First-principles data

Q: What does LAK on r2SCAN geometries give for InSb:S (F-43m, N_S = 4.5×10²⁰ cm⁻³, 3.12% of Sb sites) (ordered doping with neutral centers, lattice parameters constrained to undoped r2SCAN+rVV10 values, excluding spin-orbit coupling) (remark: not checked against measurements)?
A: The shift on doping of the lowest level into which the conduction band edge splits is -0.231 eV, the spectral weight of the lowest level into which the conduction band edge splits is 83 %, the shift on doping of the second-lowest level into which the conduction band edge splits is 0.420 eV and the spectral weight of the second-lowest level into which the conduction band edge splits is 13 %.